Simulation summary

bare Co(0001), ordered monolayer of the alkyne C14H26 (R-C≡CH → RCC* + ½ H2, R = dodecyl), 5.44 molecules per nm², 2 per cell | BEEF-vdW on rev-vdW-DF2 geometries (remark: not checked against measurements; uncertain by about 0.2 μB) | Δμ$_{spin}$ of the ferromagnetic slab (coated − uncoated): -1.0 μB per molecule